Simulation summary

1. D022 niobium trialuminide (I4/mmm, #139), La substitutional on Nb, 1 of 9 replaced: PBEsol density of states within about 0.4 eV of the Fermi energy 0.238 states/eV per atom
2. SrMgGa4 (11-20) surface (P-6m2, #187), film thickness 4.4 Å: r2SCAN vacuum work function 3.70 eV